Simulation summary

r2SCAN gives an O atom (bonded to 1 In and 3 Zn; 2.92 Å from the defect) at an O vacancy (charge +2; the missing O was bonded to 1 In and 3 Zn; nearest metals Zn at 2.0 Å, Zn at 2.1 Å, Zn at 2.5 Å, In at 2.8 Å and In at 2.9 Å) in a-InZnO (In:Zn = 1:2) (remark: not checked against measurements; a learned potential made the glass; includes a lasting rearrangement of the glass; without the cell's charged background, about 0.2 eV higher per unit of positive charge; with the core hole its sign may differ) a ΔEB(O 1s, initial state) with respect to the pristine-film O average of 0.26 eV and an initial-state O 1s core-level binding energy shift relative to the same atom in the defect-free structure of 0.31 eV.

r2SCAN predicts that an O atom (bonded to 3 In and 1 Zn; 3.42 Å from the defect) at an O vacancy with one H 2.6 Å away (charge -1; as H on metal; the missing O was bonded to 3 In and 1 Zn; the metals nearest to the vacant site are Ga at 1.7 Å, In at 1.7 Å, In at 2.5 Å, In at 2.9 Å and Zn at 3.2 Å) in amorphous mixed oxide of indium, gallium and zinc in the atomic proportions 4:1:1 (remark: not checked against measurements; a learned potential made the glass; metals trap two of the electrons, and in HSE06 such forms are almost never as stable as charge +1; without the cell's charged background, about 0.2 eV higher per unit of positive charge; with the core hole its sign may differ) has a ΔEB(O 1s, initial state) with respect to the pristine-film O average of -0.50 eV and an initial-state O 1s core-level binding energy shift relative to the same atom in the defect-free structure of -0.10 eV.

r2SCAN predicts that an O atom (bonded to 2 Ga and 1 Zn; 3.24 Å from the defect) at interstitial H (charge -1; as H on metal; nearest metals Zn at 1.6 Å, Ga at 1.9 Å, Ga at 3.0 Å, Ga at 3.1 Å and Ga at 3.2 Å) in amorphous mixed oxide of indium, gallium and zinc in the atomic proportions 1:2:1 (remark: not checked against measurements; a learned potential made the glass; usually not the lowest form at this charge; without the cell's charged background, about 0.2 eV higher per unit of positive charge; with the core hole its sign may differ) has a ΔEB(O 1s, initial state) with respect to the pristine-film O average of 0.04 eV and an initial-state O 1s core-level binding energy shift relative to the same atom in the defect-free structure of 0.07 eV.

r2SCAN gives an O atom (bonded to 3 Ga; 3.70 Å from the defect) at interstitial H (charge -1; as a hydroxyl; nearest metals Ga at 2.4 Å, Ga at 2.4 Å, Ga at 2.9 Å, Ga at 3.3 Å and Ga at 3.4 Å) in amorphous Ga2O3 (remark: not checked against measurements; a learned potential made the glass; metals trap two of the electrons; includes a lasting rearrangement of the glass; without the cell's charged background, about 0.2 eV higher per unit of positive charge; with the core hole its sign may differ) a ΔEB(O 1s, initial state) with respect to the pristine-film O average of 0.26 eV and an initial-state O 1s core-level binding energy shift relative to the same atom in the defect-free structure of 0.26 eV.

r2SCAN gives an O atom (bonded to 4 In; to 3 In without the defect; 1.92 Å from the defect) at an O vacancy (charge +2; the missing O was bonded to 4 In; nearest metals In at 2.3 Å, In at 2.4 Å, In at 2.5 Å, In at 2.8 Å and In at 3.0 Å) in amorphous In-Ga oxide (In:Ga = 2:1) (remark: not checked against measurements; a learned potential made the glass; without the cell's charged background, about 0.2 eV higher per unit of positive charge; with the core hole its sign may differ) a ΔEB(O 1s, initial state) with respect to the pristine-film O average of 0.72 eV and an initial-state O 1s core-level binding energy shift relative to the same atom in the defect-free structure of 0.38 eV.

r2SCAN gives an O atom (bonded to 1 Ga and 2 Zn; 3.78 Å from the defect) at an O vacancy with one H 2.8 Å away (charge -1; as H on metal; the missing O was bonded to 3 Ga; the metals nearest to the vacant site are Ga at 1.5 Å, Ga at 1.6 Å, Ga at 2.3 Å, Ga at 2.9 Å and Ga at 3.1 Å) in a-GaZnO (Ga:Zn = 5:1) (remark: not checked against measurements; a learned potential made the glass; metals trap two of the electrons; without the cell's charged background, about 0.2 eV higher per unit of positive charge; with the core hole its sign may differ) a ΔEB(O 1s, initial state) with respect to the pristine-film O average of -0.46 eV and an initial-state O 1s core-level binding energy shift relative to the same atom in the defect-free structure of -0.03 eV.

r2SCAN gives an O atom (bonded to 4 In; 2.87 Å from the defect) at an O vacancy (charge +2; the missing O was bonded to 4 In; nearest metals In at 2.1 Å, In at 2.3 Å, In at 2.6 Å, In at 2.7 Å and In at 3.3 Å) in amorphous In2O3 (remark: not checked against measurements; a learned potential made the glass; without the cell's charged background, about 0.2 eV higher per unit of positive charge; with the core hole its sign may differ) a ΔEB(O 1s, initial state) with respect to the pristine-film O average of 0.28 eV and an initial-state O 1s core-level binding energy shift relative to the same atom in the defect-free structure of 0.20 eV.

r2SCAN predicts that an O atom (bonded to 3 In and 1 Zn; 3.84 Å from the defect) at an O vacancy holding one H (charge +1; as H on metal; the missing O was bonded to 2 In, 1 Ga and 1 Zn; nearest metals In at 2.0 Å, In at 2.1 Å, Ga at 2.7 Å, Zn at 2.9 Å and Zn at 3.0 Å) in amorphous mixed oxide of indium, gallium and zinc in the atomic proportions 3:2:1 (remark: not checked against measurements; a learned potential made the glass; without the cell's charged background, about 0.2 eV higher per unit of positive charge; with the core hole its sign may differ) has a ΔEB(O 1s, initial state) with respect to the pristine-film O average of -0.77 eV and an initial-state O 1s core-level binding energy shift relative to the same atom in the defect-free structure of -0.21 eV.

r2SCAN gives an O atom (bonded to 1 In and 2 Ga; 3.85 Å from the defect) at interstitial H (charge -1; as a hydroxyl; nearest metals Ga at 2.3 Å, In at 2.5 Å, In at 2.5 Å, In at 2.8 Å and Ga at 3.1 Å) in amorphous In-Ga oxide (In:Ga = 1:2) (remark: not checked against measurements; a learned potential made the glass; metals trap two of the electrons, and in HSE06 such forms are almost never as stable as charge +1; includes a lasting rearrangement of the glass; without the cell's charged background, about 0.2 eV higher per unit of positive charge; with the core hole its sign may differ) a ΔEB(O 1s, initial state) with respect to the pristine-film O average of -0.37 eV and an initial-state O 1s core-level binding energy shift relative to the same atom in the defect-free structure of 0.21 eV.

r2SCAN gives an O atom (bonded to 1 Ga and 2 Zn; 2.78 Å from the defect) at an O vacancy (charge 0; the missing O was bonded to 1 Ga and 3 Zn; nearest metals Zn at 1.4 Å, Ga at 1.7 Å, Zn at 1.9 Å, Zn at 2.4 Å and Zn at 3.4 Å) in a-GaZnO (Ga:Zn = 1:2) (remark: not checked against measurements; a learned potential made the glass; with the core hole its sign may differ) a ΔEB(O 1s, initial state) with respect to the pristine-film O average of -0.27 eV and an initial-state O 1s core-level binding energy shift relative to the same atom in the defect-free structure of -0.15 eV.

r2SCAN predicts that an O atom (bonded to 4 In; 3.49 Å from the defect) at interstitial H (charge +1; as a hydroxyl; nearest metals Zn at 2.5 Å, Zn at 2.5 Å, In at 2.7 Å, In at 2.7 Å and In at 2.8 Å) in amorphous In-Zn oxide (In:Zn = 5:1) (remark: not checked against measurements; a learned potential made the glass; without the cell's charged background, about 0.2 eV higher per unit of positive charge; with the core hole its sign may differ) has a ΔEB(O 1s, initial state) with respect to the pristine-film O average of 0.12 eV and an initial-state O 1s core-level binding energy shift relative to the same atom in the defect-free structure of -0.06 eV.

r2SCAN predicts that an O atom (bonded to 1 In, 2 Ga and 1 Zn; 2.88 Å from the defect) at an O vacancy (charge +2; the missing O was bonded to 1 In, 1 Ga and 1 Zn; nearest metals Zn at 2.2 Å, In at 2.4 Å, Ga at 2.7 Å, Ga at 3.2 Å and Ga at 3.8 Å) in amorphous mixed oxide of indium, gallium and zinc in the atomic proportions 1:4:1 (remark: not checked against measurements; a learned potential made the glass; without the cell's charged background, about 0.2 eV higher per unit of positive charge; with the core hole its sign may differ) has a ΔEB(O 1s, initial state) with respect to the pristine-film O average of 0.83 eV and an initial-state O 1s core-level binding energy shift relative to the same atom in the defect-free structure of 0.26 eV.